Task: estimate the r2SCAN shifted to the HSE06 gap result for Sr2Cu2TeSeF2 (P4mm).
Answer: refractive index extrapolated to infinite wavelength 2.40, electronic part of the relative permittivity (ε_el) 5.76, refractive index at a wavelength of 589 nm 2.59, long-wavelength birefringence 0.134, birefringence at 589 nm 0.217 and lowest photon energy with direct absorption coefficient α_dir ≥ 1 μm⁻¹ 2.37 eV

Task: estimate the DFT-HSE06 result for Na2Ni3O6 (P-1).
Answer: theoretical band-gap energy 0.14 eV

Task: estimate the r2SCAN+U result for CoNaO8S2 (C2/m).
Answer: average Na Bader charge 0.92 e, average Co Bader charge 1.86 e, average S Bader charge 4.09 e and average O Bader charge -1.37 e

Q: What does DFT-r2SCAN give for Gd3WO6(BO3) (P63)?
A: The average atomic basin volume of gadolinium from Bader analysis is 14.1 Å^3, the average atomic basin volume of tungsten from Bader analysis is 8.9 Å^3, the average atomic basin volume of boron from Bader analysis is 1.4 Å^3 and the average atomic basin volume of oxygen from Bader analysis is 13.2 Å^3.

Task: estimate the DFT-r2SCAN result for MgNa3O6Ru2 (P-1).
Answer: a-axis hole effective mass 15 mₑ and effective mass of holes normal to the (010) plane 36 mₑ

Task: estimate the DFT-r2SCAN result for CCoRu2Y (P4/mmm).
Answer: ε_2 at 0.5 eV excluding the intraband (Drude) term 34, ε_2 at 0.75 eV excluding the intraband (Drude) term 26, ε_2 at 1 eV excluding the intraband (Drude) term 26, ε_2 at 1.25 eV excluding the intraband (Drude) term 19, ε_2 at 1.5 eV excluding the intraband (Drude) term 21 and ε_2 at 2 eV excluding the intraband (Drude) term 21

Q: What does r2SCAN+rVV10 give for PtI3 (platinum triiodide) (C2/c)?
A: The average Pt Bader charge is 0.03 e and the average I Bader charge is -0.01 e.

Q: What does DFT-r2SCAN give for AsYZr (I4/mmm) (remark: metallic, and in good metals electrons carry most of the heat)?
A: The K/G is 1.73, the speed of longitudinal sound waves is 5.08 km s⁻¹, the speed of sound (transverse waves) is 2.90 km s⁻¹, the average elastic wave velocity v_m is 3.22 km s⁻¹, the characteristic Debye temperature Θ is 342 K and the minimal lattice thermal conductivity (k_min) is 0.77 W m-1 K-1.